We ran PBE+D3 on Au2BrI (Amm2) (+1% biaxial strain in the (010) plane) (remark: doubtful: it includes the strain energy of another functional's geometry) and found that its energy relative to the unstrained cell is 1.766 meV/atom.

When Y2ScAlN4 (No. 166) (biaxial ε∥ = +1.5%, (10-10) plane) is calculated with RPBE (remark: doubtful: it includes the strain energy of another functional's geometry), the energy relative to the unstrained cell is 0.223 meV/atom.